Computed values

TmNi2Al3 (space group P6/mmm)
functional: r2SCAN
volume per atom: 15 A^3/atom

VFe4Pt5 (space group P4/mmm)
functional: r2SCAN
volume per atom: 14 A^3/atom

Dy2HfS5 (space group Pnma)
functional: r2SCAN
volume per atom: 20 A^3/atom

WRu3 (space group Pmmn)
functional: r2SCAN
volume per atom: 14 A^3/atom